PET-OMat-S (machine-learned potential) run on YPd3Au4 (space group C2/m), neutral Y-on-Pd antisite (next to 8 Au and 4 Pd), 32-atom cell, from the pure elements finished: formation energy E_f = -2.28 eV